Calculated properties

Formula, Symmetry, Method, Result
C2H14F4O5SZr, "P-1, #2", r2SCAN+rVV10, number of electrons in occupied 2p states per O atom 5.0; occupied O 2p band center relative to the valence band maximum -3.78 eV; number of electrons in occupied 3p states per S atom 2.6; occupied S 3p band center relative to the valence band maximum -3.96 eV; number of electrons in occupied 2p states per F atom 5.6; occupied F 2p band center relative to the valence band maximum -3.25 eV
Ba2Ca3Pt2, "C2/m, #12", r2SCAN meta-GGA, number of electrons in occupied 5p states per Ba atom 6.0; occupied Ba 5p band centre relative to EF -14.22 eV; number of electrons in occupied 5d states per Pt atom 9.5; occupied Pt 5d band centre relative to EF -2.94 eV
CsCOF3, "P2_1/c, #14", r2SCAN meta-GGA, number of electrons in occupied 2p states per F atom 5.4; occupied F 2p band center relative to the valence band maximum -3.80 eV
Y2Pd2Ge3, Cmcm, r2SCAN meta-GGA, number of electrons in occupied 4p states per Ge atom 2.9; occupied Ge 4p band centre relative to EF -3.36 eV
Ni4ZnIn, "C2/m, #12", r2SCAN meta-GGA, number of electrons in occupied 5p states per In atom 2.7; occupied In 5p band centre relative to EF -4.06 eV
Ba2Pt4AuGe3, "P-4m2, #115", r2SCAN meta-GGA, number of electrons in occupied 5p states per Ba atom 6.0; occupied Ba 5p band centre relative to EF -13.18 eV; number of electrons in occupied 5d states per Pt atom 9.1; occupied Pt 5d band centre relative to EF -3.27 eV; number of electrons in occupied 5d states per Au atom 9.7; occupied Au 5d band centre relative to EF -4.33 eV
CaP3O9, "C222_1, #20", r2SCAN meta-GGA, number of electrons in occupied 3p states per P atom 1.1; occupied P 3p band center relative to the valence band maximum -5.55 eV; number of electrons in occupied 2p states per O atom 5.0; occupied O 2p band center relative to the valence band maximum -2.70 eV
YMgCo4, "F-43m, #216", r2SCAN meta-GGA, number of electrons in occupied 4d states per Y atom 2.7; occupied Y 4d band centre relative to EF -2.59 eV; number of electrons in occupied 3d states per Co atom 7.8; occupied Co 3d band centre relative to EF -2.56 eV
Bi3Te2Se, "P-3m1, #164", r2SCAN+rVV10, number of electrons in occupied 6s states per Bi atom 1.9; occupied Bi 6s band centre relative to EF -11.21 eV; number of electrons in occupied 6p states per Bi atom 2.7; number of electrons in occupied 5s states per Te atom 1.9; occupied Te 5s band centre relative to EF -11.50 eV; number of electrons in occupied 5p states per Te atom 4.4
C12H12Cu2N8, "P2_1/c, #14", r2SCAN+rVV10, number of electrons in occupied 1s states per H atom 0.6; occupied H 1s band center relative to the valence band maximum -5.79 eV
Ca3Co(SeO3)4, I41/a, r2SCAN+U, number of electrons in occupied 3d states per Co atom 7.2; occupied Co 3d band center relative to the valence band maximum -2.56 eV; number of electrons in occupied 4p states per Se atom 2.1; occupied Se 4p band center relative to the valence band maximum -5.14 eV; number of electrons in occupied 2p states per O atom 5.0; occupied O 2p band center relative to the valence band maximum -2.94 eV
Zr3CoIr2Ga2Al, "Amm2, #38", r2SCAN meta-GGA, number of electrons in occupied 4s states per Ga atom 1.2; occupied Ga 4s band centre relative to EF -6.88 eV; number of electrons in occupied 4p states per Ga atom 2.4; occupied Ga 4p band centre relative to EF -3.00 eV; number of electrons in occupied 3p states per Al atom 2.3; occupied Al 3p band centre relative to EF -3.02 eV